bare TiN(100) surface, reaction Mo(MeCp)(CO)2(NO) → O* + C8H7MoNO2* (Mo(MeCp)(CO)2(NO) = dicarbonyl(methylcyclopentadienyl)(nitrosyl)molybdenum) at a full inhibitor layer of aniline (bound by aniline → C6H6N* + ½ H2; 4.5 per nm²), less one molecule per cell,, surface cell area 1.78 nm² / optB88-vdW//r2SCAN+rVV10 (remark: not checked against measurements; the top may be a constrained point on the way into the layer) / apparent activation energy relative to the separated reactants: -0.39 eV / E_TS(inhibited) − E_TS(uninhibited), each at its best site: 1.73 eV
non-crystalline HfO2 with 6.7 surface OH groups per square nanometer, reaction Hf(NMe2)4 → HfC8H24N4(H)* (in which the surface's O-H bond parts, with what it took from the surface in brackets; Hf(NMe2)4 = tetrakis(dimethylamido)hafnium) at a full inhibitor layer of dichlorodimethylsilane (bound by SiMe2Cl2 + H* → SiC2H6Cl* + HCl; 3.3 per nm²), cell footprint 1.19 nm², gas pressure set to 10 Pa / transition-state theory on HSE06-D3(BJ)//r2SCAN+rVV10 (remark: not checked against measurements; one patch of a glass that a learned potential made; the product can fall back, so it assumes a further step that takes 1 s; with estimated vibrations) / common logarithm of the net per-site reaction rate in s⁻¹ at 150 °C, competition from other reactions ignored: -17.5 / common logarithm of the net per-site reaction rate in s⁻¹ at 250 °C, competition from other reactions ignored: -18.1 / common logarithm of the net per-site reaction rate in s⁻¹ at 350 °C, competition from other reactions ignored: -18.5
clean Ru(0001) surface, reaction C8H20NSi* + H2O → SiMe2(nBu)(NMe2) + OH* at a full inhibitor layer of butyl(dimethylamino)dimethylsilane (bound by SiMe2(nBu)(NMe2) → SiC8H20N* + ½ H2; 1.9 per nm²), cell footprint 1.57 nm², gas pressure set to 10 Pa / transition-state theory on rev-vdW-DF2//r2SCAN+rVV10 (remark: r2SCAN+rVV10 missed its lab check on layers' densities and losses; the loss may only thin the layer) / common logarithm of the net per-site reaction rate in s⁻¹ at 150 °C, competition from other reactions ignored: -5.3 / common logarithm of the net per-site reaction rate in s⁻¹ at 250 °C, competition from other reactions ignored: -4.0 / common logarithm of the net per-site reaction rate in s⁻¹ at 350 °C, competition from other reactions ignored: -3.1 / common logarithm of the net per-site reaction rate in s⁻¹ at 450 °C, competition from other reactions ignored: -2.4
amorphous SiO2 with a surface F density of 4.1 nm⁻², reaction F* + Hf(MeCp)2Me(OMe) → Me* + Hf(MeCp)2F(OMe) (Hf(MeCp)2Me(OMe) = methoxo(methyl)bis(methylcyclopentadienyl)hafnium), surface cell area 1.45 nm² / rev-vdW-DF2//r2SCAN+rVV10 (remark: not checked against measurements; one patch of a glass that a learned potential made; the slab has a lower form) / ΔE, separated reactants → adsorbed products: -1.30 eV / overall reaction energy, separated reactants to separated products: -0.80 eV / by-product desorption energy: 0.50 eV
clean W(110) surface, tris(cyclopentadienyl)lanthanum adsorbed on a full inhibitor layer of aniline (bound by aniline → C6H6N* + ½ H2; 2.7 per nm²), surface cell area 1.48 nm² / r2SCAN+rVV10 / shortest lanthanum–nitrogen distance, from the molecule to an inhibitor: 3.00 Å / La height of the precursor above the pristine layer's top heavy atom: 0.6 Å / net Bader charge on the adsorbed molecule: -0.03 e
bare Cu(111), tricarbonyl(1,3-cyclohexadiene)ruthenium adsorbed on a full inhibitor layer of acetylacetone (enol) (bound by Hacac → C5H7O2* + ½ H2; 2.7 per nm²), less one molecule per cell,, 1.48 nm² cell / r2SCAN+rVV10 (remark: the inhibitors move aside, over an unknown barrier) / d_min(C_molecule–Cu_surface): 2.19 Å / d_min(Ru_molecule–Cu_surface): 2.57 Å / Ru height of the precursor above the pristine layer's top heavy atom: -1.3 Å / net Bader charge on the adsorbed molecule: -0.63 e